Simulation summary

crystal; case; theory; remark; result
Al(acac)I adsorbed on Al/Ni-terminated NiAl(110); acac: acetylacetonate; rev-vdW-DF2; some starts fell apart, so it may be short-lived; "shortest bond from adsorbate Al to surface Ni 2.31 Å; shortest bond from adsorbate Al to surface Al 3.17 Å; shortest bond from adsorbate I to surface Al 3.16 Å; longest C-C bond length within the adsorbate 1.49 Å; longest Al-O bond length within the adsorbate 1.84 Å; C-O bond length within the adsorbate 1.30 Å"
gaseous CuCl(C2H4); name: chloro(ethylene)copper; ωB97X-D3(BJ); -; "Cu-Cl distance 2.095 Å; Cu-C distance (center to ligand) 2.062 Å; C2H4-Cu-Cl angle 180 degrees"